First-principles data

At the PBEsol on HSE06 geometries level, substitutional Zr on the Hf site adjacent to substitutional Nb on the Hf site in m-HfO2 (charge 0, spin 1/2, about C1 symmetry, nucleus: Hf with 7 O at 2.05 to 2.24 Å, 3.39 Å from the atom with the most spin) (remark: hardly checked against measurements for such a metal; the isotropic part lacks core polarization) shows an isotropic hyperfine coupling constant of ¹⁷⁷Hf of 4.95 MHz and a ¹⁷⁷Hf dipolar HFC A_dip (A∥ = A_iso + 2A_dip) of 0.59 MHz.